DFT results

[r²SCAN+rVV10] NbMoCo₈Al₂ [P3m1, trigonal], neutral antisite molybdenum on the aluminum sublattice (next to 3 Al, 12 Co and 1 Mo), supercell of 36 atoms (remark: doubtful): net spin moment of the cell = 41.84 μB
[r²SCAN+D3(BJ)] Ga₂Al₄N₃P₃ [Cm, monoclinic], neutral gallium vacancy (3-fold site), supercell of 24 atoms (remark: doubtful: the moment doesn't fit the electron count, so bands are partly filled on this k-mesh): net spin moment of the cell = 1.569 μB, largest spin moment on one atom = 0.322 μB
[PBEsol+SOC] CoGa₂S₄ [I4̄, tetragonal], indium at the cobalt position, dopant: In, 20%: net spin moment of the cell = 10.99 μB, largest spin moment on one atom = 2.113 μB
[HSE06 hybrid DFT] palmierite-type Ba₃V₂O₈, zirconium at the barium position (6-fold site), dopant: Zr, 8.33%: net spin moment of the cell = 2 μB
[r²SCAN+D3(BJ)] CuC₂N₃ [Cmcm, orthorhombic], germanium at the nitrogen position (next to 1 C), 1 out of 24: net spin moment of the cell = 1 μB, largest spin moment on one atom = 0.096 μB
[r²SCAN+rVV10] TlSnCl3 [P-1], In substituting for Sn, 1 in 6: net spin moment of the cell = 0.999 μB, largest spin moment on one atom = 0.377 μB
[GGA-PBEsol] VPt₃S₂Se₆, rhodium at the platinum position (site 3 of 3) in a sheet, dopant: Rh, 16.7%: net spin moment of the cell = 1 μB, largest spin moment on one atom = 0.712 μB
[GGA-PBEsol] Li2MnBr5 [Cm], Co substituting for Mn, 1 in 4: net spin moment of the cell = 2 μB, largest spin moment on one atom = 3.593 μB
[r²SCAN+D3(BJ)-ATM] ordered Cd₀.₃₇₅Hg₀.₁₂₅Zn₀.₅Te [R3m, rhombohedral], vanadium at the zinc position (site 2 of 4), 1 out of 12: net spin moment of the cell = 3 μB, largest spin moment on one atom = 2.636 μB
[r²SCAN+rVV10] ScGaO₃ [R3, rhombohedral], neutral gallium self-interstitial, supercell of 40 atoms: net spin moment of the cell = 1 μB, largest spin moment on one atom = 0.108 μB
[r²SCAN+D3(BJ)-ATM] La₄Zr₃O₁₂ [R3̄, rhombohedral], neutral antisite lanthanum on the zirconium sublattice (site 2 of 2), supercell of 38 atoms: net spin moment of the cell = 1 μB, largest spin moment on one atom = 0.285 μB
[r²SCAN+D3(BJ)-ATM] ordered In₀.₈₇₅Ga₀.₁₂₅P [Fmm2, orthorhombic], neutral antisite phosphorus on the indium sublattice (site 1 of 3), supercell of 32 atoms: net spin moment of the cell = 0.000 μB, largest spin moment on one atom = 0.000 μB
[r2SCAN meta-GGA] Ga3AlN4 [P3m1], C substituting for N (site 8 of 8), 4.17% C (remark: doubtful: the moment doesn't fit the electron count, so bands are partly filled on this k-mesh): net spin moment of the cell = 0.870 μB, largest spin moment on one atom = 0.249 μB
[DFT-LDA] tetragonal AgGaS₂, platinum at the gallium position, 1 out of 8 (remark: doubtful: the moment doesn't fit the electron count, so bands are partly filled on this k-mesh): net spin moment of the cell = 0.502 μB, largest spin moment on one atom = 0.167 μB
[TASK] Ag2AlAsS4 [P1], Sn substituting for As, 1 in 4: net spin moment of the cell = 0.992 μB, largest spin moment on one atom = 0.222 μB
[HSE06 hybrid DFT] zinc blende AlN, hafnium at the aluminum position, dopant: Hf, 6.25% (remark: doubtful): net spin moment of the cell = 0.000 μB, largest spin moment on one atom = 0.000 μB